Simulation summary

gas-phase abstraction Ir(acac)(cod) + H → Ir(CH3C(O)CHC(CH2)O)(cod) + H2, acac: acetylacetonate, cod: 1,5-cyclooctadiene
functional: PBE0-D3(BJ)//ωB97X-D3(BJ)
remark: the same calculation in ωB97M-V missed its lab check on activation energies
activation enthalpy at 298 K (from separated reactants, doublet path): 14.4 kJ/mol

the aqueous cleavage of the Si-H bond of Si(OSiH3)2(SiH3)-H (a cluster model of silicon's native oxide) by F⁻, 3 further explicit waters, etchant at 1 mol/L, associative path
functional: PBE0-D3(BJ)/SMD//B3LYP-D4
remark: this method missed its lab check
Gibbs energy barrier at 25 °C (largest rise from the reactants or any minimum reached first): 65.1 kJ/mol
log10 of the Eyring rate per bond in s⁻¹ (25 °C, 1 mol/L of etchant): 1.4

outward diffusion of F at the Cu(111) surface, 2.0 F atoms/nm², from its most stable site up to 2.15 Å deep to that on the surface
functional: r2SCAN+rVV10 + harmonic transition-state theory on rescaled rev-vdW-DF2 geometries and vibrations
remark: not checked against measurements; almost no barrier, so only a formal rate
log10 of the rate constant in s⁻¹ (200 °C): 12.9
log10 of the rate constant in s⁻¹ (300 °C): 13.0
log10 of the rate constant in s⁻¹ (400 °C): 13.0

cyclo[C(CH2CH3)CH2CH2CH2CH] adsorbed on Ni/Si-terminated NiSi(010) (axes b < a < c)
functional: optB88-vdW//rev-vdW-DF2
remark: the same calculation in rev-vdW-DF2 missed its lab check on binding energies
harmonic free energy of adsorption at 10 Pa (200 °C): -0.50 eV
harmonic free energy of adsorption at 10 Pa (300 °C): -0.21 eV
harmonic free energy of adsorption at 10 Pa (400 °C): 0.08 eV

clean Ru(0001), reaction RuO4 → RuO3* + O* at a full inhibitor layer of trichloro(propyl)silane (bound by Si(nPr)Cl3 → SiC3H7Cl* + 2 Cl*; 1.3 per nm²), 1.57 nm² cell
functional: r2SCAN+rVV10
remark: not checked against measurements; other bonds change too
reaction energy (from the separated reactants to the adsorbed products): -5.88 eV

added Ru atom in a-TiO2, mean over cells' lowest sites
functional: DD-PBE0 on r2SCAN geometries
remark: not checked against measurements; a learned potential made the glass
transition level above valence band (+4/+3): 2.16 eV
transition level above valence band (+3/+2): 2.68 eV

elementary step HCOOH* → HCOO* + H* on CO-covered Rh(111) with 9.9 preadsorbed CO per nm², 1.01 nm² cell
functional: RPBE//rev-vdW-DF2
remark: not checked against measurements
reaction energy (each species adsorbed separately): 0.64 eV

water-induced Si–H scission in the Si model cluster Si(SiH3)(OH)2-H under aqueous conditions, 3 further explicit waters, in pure water, associative path
functional: ωB97M-V/SMD//B3LYP-D4
remark: this method missed its lab check; the change with temperature is unreliable
Gibbs energy barrier at 80 °C (largest rise from the reactants or any minimum reached first): 106.4 kJ/mol
log10 of the Eyring rate per bond in s⁻¹ (80 °C, in pure water): -2.9
Gibbs energy barrier at 160 °C (largest rise from the reactants or any minimum reached first): 120.5 kJ/mol
log10 of the Eyring rate per bond in s⁻¹ (160 °C, in pure water): -1.6